First-principles data

hybrid DFT (HSE06) run on Si dangling bond (backed by two Ge and one Si) with added F near the interface of HfO2/SiO2 on Si0.75Ge0.25(001) strained to Si, 0.6 Å into the Si0.75Ge0.25 from interface 4, the lower (001) face of Si0.75Ge0.25 against SiO2 (remark: one site in one model; the site was built around H, so may be tight; a lower structure may be missing; not checked against measurements) finished: Eb(F) at constant q = 0 (vs. free F atom, Eb > 0 means bound) = 5.35 eV, F BE w.r.t. isolated atom (Fermi level at Si0.75Ge0.25 VB maximum, positive = bound) = 5.35 eV, energy released on binding a free F atom with the Fermi level in the middle of the Si0.75Ge0.25 band gap = 5.35 eV, energy released on binding a free F atom with the Fermi level at the bottom of the Si0.75Ge0.25 conduction band = 4.93 eV
hybrid DFT (HSE06) run on a Ge dangling bond (backed by three Ge) with added F near the interface of HfO2 on Ge(001), 0.4 Å into the Ge from interface 1, the upper (001) face of Ge against HfO2 (remark: one site in one model; the site was built around H, so may be tight; a lower structure may be missing; not checked against measurements) finished: Eb(F) at constant q = 0 (vs. free F atom, Eb > 0 means bound) = 4.97 eV, F binding energy with respect to the isolated atom, Fermi energy at the valence-band edge of Ge (positive if binding is favourable) = 4.97 eV, BE relative to gas-phase atomic F (EF = (EC + EV)/2 of Ge, positive = favorable binding) = 4.71 eV, fluorine binding energy referenced to the free atom for a Fermi level at the germanium conduction band edge (positive when bound) = 4.38 eV
HISS run on O vacancy with added F near the amorphous Al2O3/amorphous InGaZnO4 interface, 2.5 Å into the amorphous InGaZnO4 from interface 2 (remark: one site in one model; a nearby site is lower; a lower state of another sort isn't counted; not checked against measurements) finished: Eb(F) at constant q = +1 (vs. free F atom, Eb > 0 means bound) = 6.17 eV
DFT (r2SCAN) run on N dangling bond (backed by three Ga) with added F near the interface of Al2O3 on GaN(0001), 1.3 Å into the GaN from interface 2, the N face, (000-1), of GaN against Al2O3 (remark: one site in one model; the site was built around H, so may be tight; a lower structure may be missing; the passivant doesn't stay bonded at the defect; the defect moves or rebonds away from this site; not checked against measurements) finished: Eb(F) at constant q = -1 (vs. free F atom, Eb > 0 means bound) = 2.66 eV, energy released on binding a free F atom with the Fermi level in the middle of the GaN band gap = 2.66 eV, energy released on binding a free F atom with the Fermi level at the bottom of the GaN conduction band = 3.59 eV
HISS run on O vacancy with added F near the amorphous HfO2/amorphous InGa3Zn2O8 interface, 0.1 Å into the amorphous HfO2 from interface 2 (remark: one site in one model; not checked against measurements) finished: Eb(F) at constant q = +1 (vs. free F atom, Eb > 0 means bound) = 6.02 eV
HISS run on an O vacancy with added F near the interface of amorphous Al2O3 on amorphous SiO2, 0.6 Å into the amorphous Al2O3 from interface 1 (remark: one site in one model; includes a wider rearrangement of the stack; not checked against measurements) finished: Eb(F) at EF = EC of a-Al2O3 (vs. free F atom, Eb > 0 means bound) = 6.13 eV
DFT (r2SCAN) run on an O vacancy with added F near the interface of amorphous Al2O3 on bixbyite In2O3(001), 5.2 Å into the amorphous Al2O3 from interface 1 (remark: one site in one model; a nearby site is lower; a lower state of another sort isn't counted; a lower structure may be missing; includes a wider rearrangement of the stack; not checked against measurements) finished: E_bind referenced to a free F atom (Fermi energy at the VBM of bixbyite-phase In2O3, positive if favorable) = 6.24 eV, energy cost of removing the bound F as a free atom with EF at mid-gap of bixbyite-phase In2O3 = 7.07 eV, F removal energy referenced to the free atom at EF = Ev + Eg of bixbyite In2O3 (positive if bound) = 7.90 eV
DFT (r2SCAN) run on an O vacancy with added F near the interface of Si4O5N2 on Si(001), 0.3 Å into the amorphous Si4O5N2 from interface 1 (remark: one site in one model; not checked against measurements) finished: Eb(F) at constant q = 0 (vs. free F atom, Eb > 0 means bound) = 4.64 eV, BE relative to gas-phase atomic F (EF = (EC + EV)/2 of Si, positive = favorable binding) = 4.64 eV, fluorine binding energy referenced to the free atom for a Fermi level at the silicon conduction band edge (positive when bound) = 4.76 eV
HISS run on Si dangling bond (backed by three C) with added F near the interface of nitrided SiO2 on the polar faces of 4H-SiC, 0.7 Å into the 4H-SiC from interface 1, the Si face, (0001), of 4H-SiC against nitrided SiO2 (remark: one site in one model; the site was built around H, so may be tight; a lower structure may be missing; not checked against measurements) finished: Eb(F) at constant q = 0 (vs. free F atom, Eb > 0 means bound) = 6.54 eV, E_bind relative to an isolated F atom (Fermi energy at the 4H-SiC VBM, positive for exothermic binding) = 4.72 eV, fluorine binding energy referenced to the isolated atom (Fermi energy at the center of the 4H-SiC bandgap, positive if favorable) = 6.54 eV, F binding energy Eb (free-atom reference, positive if bound, EF at the 4H-SiC CBM) = 6.17 eV
hybrid DFT (HSE06) run on N on O's site with added F near the interface of amorphous SiO2 on amorphous InGaZnO4 (model 2), 1.5 Å into the amorphous InGaZnO4 from interface 1 (remark: one site in one model; an unsure charge correction; includes a wider rearrangement of the stack; its depth differs with its charge; not checked against measurements) finished: binding energy of F relative to a free F atom (positive if bound), Fermi level at the VBM of amorphous InGaZnO4 = 3.68 eV
DFT (r2SCAN) run on O vacancy with added F near the amorphous HfO2/amorphous SiO2 interface, 1.2 Å into the amorphous HfO2 from interface 1 (remark: one site in one model; a nearby site is lower; a lower state of another sort isn't counted; a lower structure may be missing; includes a wider rearrangement of the stack; not checked against measurements) finished: binding energy of F relative to a free F atom (positive if bound), Fermi level at the VBM of amorphous HfO2 = 3.98 eV, binding energy with respect to atomic F (positive = exothermic binding) at EF = EV + Eg/2 of amorphous HfO2 = 6.20 eV
hybrid DFT (HSE06) run on As dangling bond (backed by one As, one Ga and one In) with added F near the interface of Al2O3 on As-terminated In0.5Ga0.5As(001), 0.9 Å into the In0.5Ga0.5As from interface 1, the upper As-terminated (001) face of In0.5Ga0.5As against Al2O3 (remark: one site in one model; the carrier is trapped on other atoms nearby; the site was built around H, so may be tight; a lower structure may be missing; the passivant doesn't stay bonded at the defect; the defect moves or rebonds away from this site; not checked against measurements) finished: Eb(F) at constant q = 0 (vs. free F atom, Eb > 0 means bound) = 4.82 eV, F BE w.r.t. isolated atom (Fermi level at In0.5Ga0.5As VB maximum, positive = bound) = 4.96 eV
HISS run on Si dangling bond (backed by two Si and one O) with added F near the interface of HfO2/nitrided SiO2 on Si(001), 0.4 Å into the Si from interface 4, the lower (001) face of Si against SiO2 (remark: one site in one model; the site was built around H, so may be tight; a lower structure may be missing; not checked against measurements) finished: Eb(F) at constant q = 0 (vs. free F atom, Eb > 0 means bound) = 6.31 eV, F binding energy with respect to the isolated atom, Fermi energy at the valence-band edge of Si (positive if binding is favourable) = 5.97 eV, BE relative to gas-phase atomic F (EF = (EC + EV)/2 of Si, positive = favorable binding) = 6.31 eV, fluorine binding energy referenced to the free atom for a Fermi level at the silicon conduction band edge (positive when bound) = 6.31 eV
HISS run on SiO2 layer on Si0.75Ge0.25(110) strained to match silicon in-plane, Si dangling bond (backed by three Si, a centre of the Pb family) with added F near the interface, 1.0 Å into the Si0.75Ge0.25 from interface 1 (remark: one site in one model; the site was built around H, so may be tight; a lower structure may be missing; not checked against measurements) finished: Eb(F) at constant q = 0 (vs. free F atom, Eb > 0 means bound) = 5.72 eV, F BE w.r.t. isolated atom (Fermi level at Si0.75Ge0.25 VB maximum, positive = bound) = 5.72 eV, energy released on binding a free F atom with the Fermi level in the middle of the Si0.75Ge0.25 band gap = 5.72 eV, energy released on binding a free F atom with the Fermi level at the bottom of the Si0.75Ge0.25 conduction band = 5.53 eV
HISS run on an O vacancy with added F near the interface of amorphous HfO2 on amorphous InGaZn4O7, 0.6 Å into the amorphous InGaZn4O7 from interface 1 (remark: one site in one model; not checked against measurements) finished: Eb(F) at constant q = +1 (vs. free F atom, Eb > 0 means bound) = 6.35 eV
HISS run on a regular Si-Si bond with added F near the interface of SiO2 on Si(001), 0.2 Å into the amorphous SiO2 from interface 2 (remark: one site in one model; the passivant doesn't stay bonded at the defect; not checked against measurements) finished: Eb(F) at constant q = 0 (vs. free F atom, Eb > 0 means bound) = 3.31 eV, fluorine binding energy referenced to the free atom for a Fermi level at the silicon conduction band edge (positive when bound) = 4.01 eV
hybrid DFT (HSE06) run on O vacancy with added F near the amorphous Al2O3/amorphous In3GaZn2O8 interface, 2.6 Å into the amorphous In3GaZn2O8 from interface 1 (remark: one site in one model; not checked against measurements) finished: Eb(F) at constant q = +1 (vs. free F atom, Eb > 0 means bound) = 5.16 eV, Eb(F) at EF = EC of a-In3GaZn2O8 (vs. free F atom, Eb > 0 means bound) = 4.91 eV
hybrid DFT (HSE06) run on a Ga dangling bond (backed by three N) with added F near the interface of Al2O3 on Al0.25Ga0.75N(0001), 0.8 Å into the Al0.25Ga0.75N from interface 1, the Ga face, (0001), of Al0.25Ga0.75N against Al2O3 (remark: one site in one model; the site was built around H, so may be tight; a lower structure may be missing; the passivant also bonds to other atoms; not checked against measurements) finished: Eb(F) at constant q = 0 (vs. free F atom, Eb > 0 means bound) = 5.46 eV, F BE w.r.t. isolated atom (Fermi level at Al0.25Ga0.75N VB maximum, positive = bound) = 2.46 eV, energy released on binding a free F atom with the Fermi level in the middle of the Al0.25Ga0.75N band gap = 4.32 eV, energy released on binding a free F atom with the Fermi level at the bottom of the Al0.25Ga0.75N conduction band = 5.16 eV
DFT (r2SCAN) run on O vacancy with added F near the amorphous Al2O3/amorphous InGaZn4O7 interface, 0.7 Å into the amorphous Al2O3 from interface 1 (remark: one site in one model; includes a wider rearrangement of the stack; a lower structure may be missing; not checked against measurements) finished: binding energy of F relative to a free F atom (positive if bound), Fermi level at the VBM of amorphous InGaZn4O7 = 3.91 eV, binding energy with respect to atomic F (positive = exothermic binding) at EF = EV + Eg/2 of amorphous InGaZn4O7 = 4.57 eV, Eb(F) at EF = EC of a-InGaZn4O7 (vs. free F atom, Eb > 0 means bound) = 5.23 eV
DFT (r2SCAN) run on Ge dangling bond (backed by two O and one Ge) with added F near the interface of GeO2 on Ge(001) (model 2), 1.2 Å into the amorphous GeO2 from interface 1 (remark: one site in one model; the site was built around H, so may be tight; a lower structure may be missing; not checked against measurements) finished: Eb(F) at constant q = 0 (vs. free F atom, Eb > 0 means bound) = 5.12 eV, F binding energy with respect to the isolated atom, Fermi energy at the valence-band edge of Ge (positive if binding is favourable) = 4.81 eV, BE relative to gas-phase atomic F (EF = (EC + EV)/2 of Ge, positive = favorable binding) = 4.94 eV, fluorine binding energy referenced to the free atom for a Fermi level at the germanium conduction band edge (positive when bound) = 4.99 eV
DFT (r2SCAN) run on an O vacancy with added F near the interface of amorphous HfO2 on amorphous In3GaZn2O8, 0.5 Å into the amorphous In3GaZn2O8 from interface 1 (remark: one site in one model; not checked against measurements) finished: Eb(F) at constant q = +1 (vs. free F atom, Eb > 0 means bound) = 6.38 eV, Eb(F) at EF = EC of a-In3GaZn2O8 (vs. free F atom, Eb > 0 means bound) = 5.51 eV
hybrid DFT (HSE06) run on Si_3≡Si• + F near the HfO2/Si(001) interface, 0.6 Å into the Si from interface 1, the upper (001) face of Si against HfO2 (remark: one site in one model; a nearby site is lower; a lower state of another sort isn't counted; the site was built around H, so may be tight; a lower structure may be missing; not checked against measurements) finished: F binding energy with respect to the isolated atom, Fermi energy at the valence-band edge of Si (positive if binding is favourable) = 5.28 eV
hybrid DFT (HSE06) run on Ge_3≡Ge• + F near the SiO2/Ge(001) interface, 0.7 Å into the Ge from interface 1 (remark: one site in one model; the site was built around H, so may be tight; a lower structure may be missing; not checked against measurements) finished: Eb(F) at constant q = 0 (vs. free F atom, Eb > 0 means bound) = 4.53 eV, F binding energy with respect to the isolated atom, Fermi energy at the valence-band edge of Ge (positive if binding is favourable) = 4.49 eV, BE relative to gas-phase atomic F (EF = (EC + EV)/2 of Ge, positive = favorable binding) = 4.15 eV, fluorine binding energy referenced to the free atom for a Fermi level at the germanium conduction band edge (positive when bound) = 3.82 eV
hybrid DFT (HSE06) run on an O vacancy with added F near the interface of amorphous HfO2 on amorphous In2O3, 1.3 Å into the amorphous In2O3 from interface 1 (remark: one site in one model; a nearby site is lower; a lower state of another sort isn't counted; a lower structure may be missing; not checked against measurements) finished: binding energy of F relative to a free F atom (positive if bound), Fermi level at the VBM of amorphous In2O3 = 2.28 eV, binding energy with respect to atomic F (positive = exothermic binding) at EF = EV + Eg/2 of amorphous In2O3 = 3.30 eV, Eb(F) at EF = EC of a-In2O3 (vs. free F atom, Eb > 0 means bound) = 4.32 eV
HISS run on V_O + F near the Al2O3/Si(001) interface, 0.2 Å into the amorphous Al2O3 from interface 1, the upper (001) face of Si against Al2O3 (remark: one site in one model; not checked against measurements) finished: Eb(F) at constant q = 0 (vs. free F atom, Eb > 0 means bound) = 3.78 eV, F binding energy with respect to the isolated atom, Fermi energy at the valence-band edge of Si (positive if binding is favourable) = 4.99 eV, BE relative to gas-phase atomic F (EF = (EC + EV)/2 of Si, positive = favorable binding) = 4.29 eV, fluorine binding energy referenced to the free atom for a Fermi level at the silicon conduction band edge (positive when bound) = 4.47 eV
hybrid DFT (HSE06) run on near-interface Si dangling bond (three Si–C back bonds) in Al2O3/4H-SiC(0001) after F addition, 0.9 Å into the 4H-SiC from interface 1, the Si face, (0001), of 4H-SiC against Al2O3 (remark: one site in one model; the site was built around H, so may be tight; a lower structure may be missing; not checked against measurements) finished: Eb(F) at constant q = 0 (vs. free F atom, Eb > 0 means bound) = 6.54 eV, E_bind relative to an isolated F atom (Fermi energy at the 4H-SiC VBM, positive for exothermic binding) = 4.89 eV, fluorine binding energy referenced to the isolated atom (Fermi energy at the center of the 4H-SiC bandgap, positive if favorable) = 6.46 eV, F binding energy Eb (free-atom reference, positive if bound, EF at the 4H-SiC CBM) = 5.95 eV
HISS run on O vacancy with added F near the interface of amorphous Al2O3 on β-Ga2O3(-201), 1.1 Å into the amorphous Al2O3 from interface 1 (remark: one site in one model; not checked against measurements) finished: Eb(F) at constant q = +1 (vs. free F atom, Eb > 0 means bound) = 7.42 eV, binding energy (positive if bound) relative to a free F atom (Fermi level at the CBM of β-Ga2O3) = 6.19 eV
DFT (r2SCAN) run on Ge dangling bond (backed by two Si and one Ge) with added F near the interface of SiO2 on relaxed Si0.25Ge0.75(001), 0.9 Å into the Si0.25Ge0.75 from interface 1 (remark: one site in one model; the site was built around H, so may be tight; a lower structure may be missing; not checked against measurements) finished: Eb(F) at constant q = 0 (vs. free F atom, Eb > 0 means bound) = 5.03 eV, F BE w.r.t. isolated atom (Fermi level at Si0.25Ge0.75 VB maximum, positive = bound) = 5.03 eV, energy released on binding a free F atom with the Fermi level in the middle of the Si0.25Ge0.75 band gap = 4.80 eV, energy released on binding a free F atom with the Fermi level at the bottom of the Si0.25Ge0.75 conduction band = 4.57 eV
DFT (r2SCAN) run on O vacancy with added F near the amorphous HfO2/amorphous InGaZnO4 interface, 1.1 Å into the amorphous HfO2 from interface 1 (remark: one site in one model; includes a wider rearrangement of the stack; not checked against measurements) finished: Eb(F) at constant q = +1 (vs. free F atom, Eb > 0 means bound) = 7.55 eV